Simulation summary

[DFT-r2SCAN] LaNi3ZnAl (space group P2/m): ε_2^inter(3 eV) = 9.0, ε_2^inter(5 eV) = 7.9
[DFT-r2SCAN] Mg2ZrSnO6 (space group R3): bulk/shear modulus ratio = 1.79, longitudinal speed of sound = 7.55 km s⁻¹, transverse speed of sound = 4.27 km s⁻¹, average elastic wave velocity v_m = 4.75 km s⁻¹, characteristic Debye temperature Θ = 630 K, lower limit of lattice thermal conductivity = 1.8 W/m-K
[r2SCAN+rVV10] Na2ScPuTe4 (space group P2/m): density-of-states mass of conduction electrons = 11 mₑ, effective density of states for electrons at T = 300 K = 9.3e+20 cm^-3, CB1–CB2 separation within the CBM spin channel = 0.00 eV, hole mass = 0.51 mₑ, hole DOS mass m_dh = 0.70 mₑ, N_V (300 K) = 1.5e+19 cm^-3
[DFT-r2SCAN] Pd3PtAg (space group C2/m): average QTAIM charge of Pd = 0.00 e, average QTAIM charge of Pt = -0.16 e, average QTAIM charge of Ag = 0.15 e